DFT results

## hafnium cobalt germanide HfCo6Ge6 (P6/mmm), (10-10) biaxial strain, ε = +0.8%
DFT-PBEsol results
atomic volume: 13 Å^3/atom

## TiOCl (titanium(III) oxychloride) (Pmmn), -1.5% axial strain in the [010] direction
rev-vdW-DF2 results
E(ε) − E(0): 3.497 meV atom⁻¹
stress along the uniaxial loading direction (positive for tension): -4.098 GPa

## barium magnesium mercury oxide BaMg2Hg3O6 (C2/m)
evGW0@PBEsol results
computed bandgap energy: 3.5 eV

## zirconium tantalum gallium carbide ZrTaGaC (P-3m1)
DFT (LDA) results
density of states N(E) averaged over approximately E_F ± 0.2 eV: 0.291 states/eV per atom

## CoNi4Ag3 intermetallic (P4mm), (100) biaxial strain, ε = +3%
EAM (force field) results
atomic volume: 14 Å^3/atom

## Ni4BPb (P4/mmm)
DFT-r2SCAN results
computed bandgap energy: 0.0 eV

## GaS (gallium(II) sulfide) (R-3m), +1.2% axial strain in the [11-20] direction
TASK results
remark: doubtful
conduction-band effective mass: 0.53 mₑ

## VBr2I (Ama2), parallel spins
HSE06+D3(BJ) results
net magnetization: 0.5 μB/atom

## Sc3CP (Cmcm)
BLYP results
density of states N(E) averaged over approximately E_F ± 0.2 eV: 0.885 states/eV per atom

## K2PuCl6 (C2/m)
PBEsol+U+D4 results
computed bandgap energy: 2.0 eV

## NaSrSbCl6 (P312)
BLYP results
lowest zone-center optical phonon frequency (negative if imaginary): 10.59 cm⁻¹

## strontium manganese oxide Sr3Mn2O5 (Immm)
MACE-MPA-0 (machine-learned potential) results
modulus of rigidity (Hill average): 44.70 GPa
polycrystalline Young's modulus (Hill): 111.3 GPa
ν_H: 0.245
longitudinal wave speed c_L in a polycrystal: 5.220 km/s
polycrystalline transverse sound velocity: 3.033 km/s
Debye temperature from elastic wave velocities: 402.1 K

## Ba2MgSO6 (Fm-3m), on the lattice of Sr2MgSO6
HSE06@PBE results
computed bandgap energy: 4.3 eV

## CO2 (carbon dioxide) (Pnma), at 2 gigapascals
DFT-r2SCAN results
directionally averaged hole effective mass (harmonic mean): 3.492 mₑ

## Ta5Cr3 intermetallic (P4/mmm)
DFT-r2SCAN results
density of states N(E) averaged over approximately E_F ± 0.2 eV: 1.110 states/eV per atom

## CuSO4 (I-4)
PBEsol+DMFT results
largest screened d-shell local moment in the paramagnetic phase: 0.954 μ_B
instantaneous d-shell moment (maximum over sites): 0.982 μ_B